model native oxide of Mo: a-MoO3, 4.1 OH nm⁻², reaction [C4H9O3P]H* + MoCl5 → [C4H9O3P]MoCl4* + HCl at a full inhibitor layer of butylphosphonic acid (bound by BuPO3H2 + OH* → PC4H10O3* + H2O; 3.4 per nm²), less one molecule per cell,, slab cell with a surface area of 1.46 nm² | optB88-vdW//r²SCAN+rVV10 (remark: not checked against measurements; a chelated product may be lower; one patch of a glass that a learned potential made; the reference layer relaxed to a lower form) | E(separated products) − E(separated reactants): 0.16 eV
Ru(0001), with a full layer of H in fcc hollows, reaction Hf(NEtMe)4 → Hf(NEtMe)3* + NEtMe* (Hf(NEtMe)4 = tetrakis(ethylmethylamido)hafnium), 1.01 nm² cell | optB88-vdW//r²SCAN+rVV10 (remark: not checked against measurements) | reaction energy from the separated reactants to the adsorbed products, with the surface annealed: -0.80 eV
native cobalt oxide, modelled as wurtzite CoO(0001) with 5.7 bridging OH/nm², reaction Ru(tmm)(CO)3 → C7H5O3Ru* + H* (by C-H scission, and then H2O leaves to the gas; Ru(tmm)(CO)3 = tricarbonyl(trimethylenemethane)ruthenium) at a full inhibitor layer of butanethiol (bound by BuSH + OH* → C4H9S* + H2O; 5.7 per nm²), less one molecule per cell,, slab cell with a surface area of 1.40 nm² | rev-vdW-DF2//r²SCAN+rVV10 (remark: not checked against measurements; this method nearly closes the oxide's gap) | adsorbed-product state energy with respect to the isolated reactants: 2.11 eV | E(separated products) − E(separated reactants): 2.30 eV
clean Mo(110), reaction Si(OH)(OtBu)3 → Si(OtBu)3* + OH* (Si(OH)(OtBu)3 = tris(tert-butoxy)(hydroxy)silane) at a full inhibitor layer of aniline (bound by aniline → C6H6N* + ½ H2; 2.6 per nm²), less one molecule per cell,, supercell area 1.54 nm², p_gas = 10 Pa | transition-state theory on rev-vdW-DF2//r²SCAN+rVV10 (remark: not checked against measurements; from a constrained structure, not a true saddle; with estimated vibrations) | lg(k/s⁻¹) for the reaction starting from the adsorbed state, 250 °C: -3.1
clean Cu(111), reaction Ru(acac)2(CO)2 → Ru(acac)(CO)2* + acac* (Ru(acac)2(CO)2 = bis(acetylacetonato)dicarbonylruthenium) at a full inhibitor layer of butanethiol (bound by BuSH → C4H9S* + ½ H2; 6.1 per nm²), slab cell with a surface area of 1.48 nm² | rev-vdW-DF2//r²SCAN+rVV10 (remark: not checked against measurements; a surface atom is drawn up, over an unknown barrier; from a constrained structure, not a true saddle; its electronic state is in doubt) | transition-state energy referenced to the reactants at infinite separation: 2.49 eV | activation barrier relative to the adsorbed state: 2.85 eV | change in transition-state energy on inhibition, inhibited minus uninhibited, most favourable site on each surface: 3.39 eV
clean Ir(111), bis(ethylcyclopentadienyl)ruthenium adsorbed on a full inhibitor layer of (dimethylamino)trimethylsilane (bound by SiMe3(NMe2) → SiC5H14N* + ½ H2; 1.9 per nm²), supercell area 1.59 nm², p_gas = 10 Pa | transition-state theory on optB88-vdW//r²SCAN+rVV10 (remark: not checked against measurements; with estimated vibrations) | log10 of the equilibrium fractional coverage by the intact molecule at 250 °C, ignoring reactions: -5.3
amorphous Al2O3 with 7.2 OH per nm² on which Ru(chd)(CO)3 has adsorbed as Ru(chd)(CO)2* with release of CO, H2 adsorbed, slab cell with a surface area of 1.11 nm² | HSE06-D3(BJ)//r²SCAN+rVV10 (remark: not checked against measurements; one patch of a glass that a learned potential made; the slab has a lower form) | energy change on adsorption of the intact molecule (negative if bound): -0.12 eV
H-terminated Si0.5Ge0.5(100)-(2×1) (one H per dimer atom), reaction MoF6 → MoF5* + F* (opening one of the surface's Si-Ge bonds), slab cell with a surface area of 1.22 nm² | r²SCAN+rVV10 (remark: this method missed its lab check on barriers; a spin crossing wasn't calculated; from a constrained structure, not a true saddle; its electronic state is in doubt; one random arrangement of the alloy; the path was followed in a higher electronic state) | transition-state energy referenced to the reactants at infinite separation: 0.17 eV
bare Ru(0001) versus β-Si3N4(0001) with 6.0 Si-H and 6.0 NH per nm², initial uptake of tricarbonyl(trimethylenemethane)ruthenium with no inhibitor, precursor at 10 Pa | transition-state theory on r²SCAN+rVV10 (no better than guessing on published processes) (remark: this method missed its lab check on sticking probabilities; first steps on ideal surfaces, not a film's selectivity; this approach missed its lab check on selectivity; uptake on H-terminated Si3N4 is rough; uptake on Ru(0001) may be too high) | log10 uptake-rate selectivity of Ru(0001) over H-terminated Si3N4 at 150 °C: 20.3 | log10 uptake-rate selectivity of Ru(0001) over H-terminated Si3N4 at 250 °C: 17.5 | log10 uptake-rate selectivity of Ru(0001) over H-terminated Si3N4 at 350 °C: 15.6
non-crystalline SiO2 with 4.1 surface OH groups per square nanometer, reaction O-H* + MoO2Cl2 → O-MoO2Cl* + HCl at a full inhibitor layer of (dimethylamino)dimethyl(octyl)silane (bound by SiMe2(nOct)(NMe2) + H* → SiC10H23* + C2H7N; 2.8 per nm²), less one molecule per cell,, slab cell with a surface area of 1.45 nm² | ωB97M-V//r²SCAN+rVV10 (remark: not checked against measurements; one patch of a glass that a learned potential made; the reference layer relaxed to a lower form; the slab has a lower form) | transition-state energy referenced to the reactants at infinite separation: 0.37 eV | activation barrier relative to the adsorbed state: 1.06 eV | adsorbed-product state energy with respect to the isolated reactants: 0.15 eV | E(separated products) − E(separated reactants): 0.18 eV
Si(110), with one H on each top Si atom, reaction Si-H* + Ge2H6 → Si-GeH3* + GeH4, 1.25 nm² cell | rev-vdW-DF2//r²SCAN+rVV10 (remark: r2SCAN+rVV10 missed its lab check on barriers; a lower path may exist) | activation barrier relative to the adsorbed state: 2.31 eV | transition-state energy referenced to the reactants at infinite separation: 2.06 eV
clean Ta(110), tricarbonyl(trimethylenemethane)ruthenium adsorbed, slab cell with a surface area of 1.23 nm² | RPBE//r²SCAN+rVV10 (remark: not checked against measurements; the adsorbed molecule has a nearly broken bond) | energy change on adsorption of the intact molecule (negative if bound): -4.53 eV
TiN(111), with a full layer of O in the places of the next N, and H on one O in three, carrying the product of O-H* + Ru(EtCp)(NC4H4) → O-Ru(EtCp)* + pyrrole, reaction Ru(EtCp)* + H2 → RuH(EtCp)* + H* (with that H on an atom that held the fragment), slab cell with a surface area of 0.93 nm² | RPBE//r²SCAN+rVV10 (remark: not checked against measurements; the precursor's own reaction is doubtful) | activation barrier relative to the adsorbed state: 0.67 eV | transition-state energy referenced to the reactants at infinite separation: 0.70 eV | adsorbed-product state energy with respect to the isolated reactants: 0.50 eV
non-crystalline HfO2 with 6.7 surface OH groups per square nanometer, HfI4 adsorbed on a full inhibitor layer of (dimethylamino)trimethylsilane (bound by SiMe3(NMe2) + H* → SiC3H9* + C2H7N; 2.5 per nm²), slab cell with a surface area of 1.19 nm² | transition-state theory on HSE06-D3(BJ)//r²SCAN+rVV10 (remark: not checked against measurements; one patch of a glass that a learned potential made; with estimated vibrations) | E_a(molecular desorption, 250 °C) in the Arrhenius rate law: 1.61 eV | base-10 logarithm of the rate constant for desorption of the intact molecule in s⁻¹ at 150 °C: -0.6 | base-10 logarithm of the rate constant for desorption of the intact molecule in s⁻¹ at 250 °C: 3.1 | base-10 logarithm of the rate constant for desorption of the intact molecule in s⁻¹ at 350 °C: 5.6
clean W(110), reaction Hf(MeCp)2Me(OMe) → Hf(MeCp)2(OMe)* + Me* (Hf(MeCp)2Me(OMe) = methoxo(methyl)bis(methylcyclopentadienyl)hafnium) at a full inhibitor layer of butanethiol (bound by BuSH → C4H9S* + ½ H2; 6.1 per nm²), supercell area 1.48 nm², p_gas = 10 Pa | transition-state theory on optB88-vdW//r²SCAN+rVV10 (remark: not checked against measurements; from a constrained structure, not a true saddle; the final products' energy is unknown; with estimated vibrations) | log₁₀ of the net reaction rate per surface site (s⁻¹) at 150 °C, side reactions ignored: -87.1 | log₁₀ of the net reaction rate per surface site (s⁻¹) at 250 °C, side reactions ignored: -71.5 | log₁₀ of the net reaction rate per surface site (s⁻¹) at 350 °C, side reactions ignored: -60.8
Si(110) with one H on each top Si atom versus amorphous HfO2 with 6.7 OH per nm², initial uptake of MoO2Cl2 with no inhibitor, precursor gas at 10 Pa | transition-state theory on r²SCAN+rVV10 (no better than guessing on published processes) (remark: this method missed its lab check on sticking probabilities; first steps on ideal surfaces, not a film's selectivity; one patch of a glass that a learned potential made; the limits are for a further step that takes 1 s or no time; this approach missed its lab check on selectivity) | lower limit of the log₁₀ uptake-rate ratio, H-terminated Si(110) to HfO2, at 250 °C: -13.0 | lower limit of the log₁₀ uptake-rate ratio, H-terminated Si(110) to HfO2, at 400 °C: -13.9 | lower limit of the log₁₀ uptake-rate ratio, H-terminated Si(110) to HfO2, at 550 °C: -12.4 | upper estimate of the decadic logarithm of the uptake-rate ratio of H-terminated Si(110) to HfO2 at 250 °C: -9.9 | upper estimate of the decadic logarithm of the uptake-rate ratio of H-terminated Si(110) to HfO2 at 400 °C: -8.7 | upper estimate of the decadic logarithm of the uptake-rate ratio of H-terminated Si(110) to HfO2 at 550 °C: -7.8